First-principles data

A surface In atom (bonded to 6 O; 1.7 Å below the adsorbate-free surface's top heavy atom) beside reacted HCl (split into Cl (on In) and H (on O)) on hydroxylated bixbyite In2O3(111), with 3.4 bridging OH per nm² (coverage 0.56 per nm²) was studied in PBEsol ΔSCF on r²SCAN+rVV10 geometries (remark: its lab check passed, but had no case like this; its calibration, in a metal, may not carry over; other products may be lower), where its In 3d5/2 core-level binding energy (CLBE, from the surface's pre-adsorption vacuum level, aligned to one measured peak) equals 448.55 eV.